Simulation summary

Within LAK on r2SCAN geometries, Zn2SnO4 (P4122) with 25% of the Sn sites occupied by Ce (3.1×10²¹ cm⁻³) (periodically repeated neutral dopants, lattice constants fixed at the undoped r2SCAN values, no SOC) (remark: not checked against measurements) is found to have a shift on doping of the lowest level into which the valence band edge splits of -0.065 eV, a spectral weight of the lowest level into which the valence band edge splits of 40 %, a shift on doping of the second-lowest level into which the valence band edge splits of -0.004 eV, a spectral weight of the second-lowest level into which the valence band edge splits of 18 %, a shift on doping of the third-lowest level into which the valence band edge splits of 0.078 eV and a spectral weight of the third-lowest level into which the valence band edge splits of 35 %.
Within r2SCAN+rVV10, a C adatom on bare InAs(110) (remark: not checked against measurements; a lower site may have been missed; the adatom is metastable, as it's lower once it enters or rearranges the surface) is found to have an adsorption energy from the free atom (negative if bound) of -3.518 eV.